Computed values

With DFT-r2SCAN, we obtain for a (10-10) slab of Fe2Co3Ga intermetallic (P-3m1) (t_film = 3.4 Å) a near-Fermi-level density of states (DOS, window half-width ≈ 0.2 eV) of 0.478 states/eV per atom, a spin polarisation of the electronic states near the Fermi level of -40.80 % and a highest spin moment of any atom of 3.164 μB.
Calculations on Zr2N2O (C2/m) with DFT-HSE06 yield a calculated widest band gap in the vicinity of the Fermi level of 2.807 eV and a calculated occupied-unoccupied gap of 2.807 eV.
With DFT-r2SCAN, we obtain for a neutral Ag vacancy (site 3 of 3) in Ag3Al5 (P4mm) (32-atom cell) a mean outward displacement of first-shell atoms from the defect site of -0.035 angstrom and a largest host-atom relaxation distance of 0.077 angstrom.
With PET-MAD-S 1.6+D3(BJ) (machine-learned potential), we obtain for a 2D slab of BiSbSeTe2 a formation energy per atom of -0.23 eV/atom.
Calculations on a W_Mo center (next to 6 Al and 8 Mo) in Mo4Al3 intermetallic (I4/mmm) (substitution level 1/20) with SG4 yield a near-Fermi-level density of states (DOS, window half-width ≈ 0.4 eV) of 0.535 states/eV per atom.
Calculations on Au substituting for Hg (next to 1 Se and 3 Te) in Cd4Hg2Se3Te3 (P3m1) (1 in 6) with r²SCAN+rVV10 (remark: doubtful: it includes the strain energy of another functional's geometry) yield a substitutional energy of 0.69 eV.
With HSE06+D3(BJ), we obtain for a neutral Zr_Sn center (site 2 of 2) in hafnium zirconium tin sulfide (Hf2ZrSn2S10) (Cm) (supercell size: 30 atoms, reference: pure elements) (remark: doubtful: it includes the strain energy of another functional's geometry) a ΔEf of -3.84 eV.
Calculations on Pd4Au4Bi intermetallic (I4/mmm) with DFT-PBEsol (remark: without LO-TO splitting) yield an ω_max(Γ) of 156 1/cm.